Calculated properties

1. BeCd2SeTe2 (space group Imm2), (010) surface, 4.3 Å film: DFT (PBEsol) γ_surf 0.28 J m-2
2. monoclinic Cu4 Pt3 (space group C2/m): DFT (PBEsol) (remark: without LO-TO splitting) maximum zone-center phonon frequency (no LO-TO splitting) 239 cm-1
3. tetragonal Ag1 Ga2 Li1 Se4 (space group I-4), point defect I_Se, 1-in-20 replacement: MACE-MPA-0 (machine-learned potential) substitution energy E_sub 0.39 eV
4. LaY2ScO6 (space group Cm), (010) surface, 3.7 Å film: r2SCAN+D3(BJ) E_vac − E_CBM 1.18 eV